Ir2PbB2 (space group No. 139); PBEsol; formation energy 0.03 eV/atom